Simulation summary

[Boltzmann transport with scattering in proportion to the density of states (r2SCAN's bands fitted to HSE06's, with spin-orbit coupling)] orthorhombic Ca2CdSb2 [Pnma, no. 62], temperature: 900, bands: hse06: Seebeck coefficient S at 900 K and zero doping for a scattering rate proportional to the density of states = 85 μV/K
[Boltzmann transport with scattering in proportion to the density of states (r2SCAN's bands fitted to HSE06's, with spin-orbit coupling)] 1T-stannic selenide, temperature: 900, bands: hse06: Seebeck coefficient S at 900 K and zero doping for a scattering rate proportional to the density of states = -516 μV/K